- SrMgH4 (No. 36), (010)-oriented surface, 6.6 Å film: r2SCAN+rVV10 CBM depth below vacuum 2.04 eV
- NaLiZnSe2 (No. 12), (110)-oriented surface, 7.6 Å film: r2SCAN CBM depth below vacuum 2.70 eV
- Rb2TeAt6 (I4/m), (101) surface, 6.7 Å film: HSE06 CBM depth below vacuum 4.00 eV
- YSeF (No. 194), (11-20)-oriented surface, 9.9 Å film: HSE06 CBM depth below vacuum 3.94 eV
- BaScAuS3 (No. 11), (010)-oriented surface, 5.9 Å film: r2SCAN CBM depth below vacuum 3.30 eV
- Ga2BN2P (No. 44), (100)-oriented surface, 9.6 Å film: PBEsol+D3 CBM depth below vacuum 3.78 eV
- α-Ga2O3 (R-3c), (0001) surface, 4.5 Å film: HSE06@PBE CBM depth below vacuum 3.33 eV [lab value: Ga2O3 (C2/m): electron affinity 4 eV]
- ordered In0.2Ga0.8As (No. 119), (100)-oriented surface, 8.1 Å film: vdW-DF3-opt1 CBM depth below vacuum 4.12 eV
- InNbO4 (No. 12), (110)-oriented surface, 11.1 Å film: r2SCAN+rVV10 CBM depth below vacuum 3.38 eV
- CdHg3S2Te2 (R3m), (11-20) surface, 8.7 Å film: HSE06 CBM depth below vacuum 4.17 eV
- AgAlS2 (Pna21), (010) surface, 11.8 Å film: mBEEF CBM depth below vacuum 3.70 eV
- Cs3RbK2Sb2 (No. 156), (11-20)-oriented surface, 15.4 Å film: PBEsol CBM depth below vacuum 2.24 eV
- Tl2ZrF6 (P-3m1), (10-10) surface, 5.3 Å film: r2SCAN CBM depth below vacuum 1.77 eV
- Ga2Si2O7 (No. 12), (110)-oriented surface, 4.8 Å film: r2SCAN CBM depth below vacuum 4.39 eV
- Cd3Hg2SeTe4 (No. 44), (100)-oriented surface, 4.6 Å film: PBEsol CBM depth below vacuum 3.76 eV
- Sr4SbTe2Cl (No. 139), (100)-oriented surface, 16.3 Å film: mBEEF CBM depth below vacuum 2.27 eV
- Hg2Zn3Se2Te3 (R3m), (11-20) surface, 6.5 Å film: HSE06 CBM depth below vacuum 3.90 eV
- AgCuIn2S4 (No. 121), (100)-oriented surface, 14.1 Å film: vdW-DF3-opt2 CBM depth below vacuum 5.67 eV
- CsRbSb2S4 (No. 5), (100)-oriented surface, 7.9 Å film: r2SCAN CBM depth below vacuum 1.85 eV
- B2NP (No. 31), (100)-oriented surface, 4.3 Å film: HISS CBM depth below vacuum 4.67 eV
- RbSnCl3 (No. 38), (010)-oriented surface, 7.6 Å film: rev-vdW-DF2 (remark: doubtful: the cells may differ in a second way, such as a distortion that only some of them made, so their differences needn't come from the stated change) CBM depth below vacuum 2.94 eV
- MnPt2Se6, neutral vacancy on the selenium sublattice (next to 1 Mn and 2 Pt) in a sheet, 27-atom cell: PBEsol (remark: doubtful) CBM depth below vacuum 5.03 eV
- HgS (No. 59), (100)-oriented surface, 8.4 Å film: PBEsol CBM depth below vacuum 4.86 eV
- RhPoBr, neutral Rh vacancy in a sheet, 36-atom cell: LDA CBM depth below vacuum 4.90 eV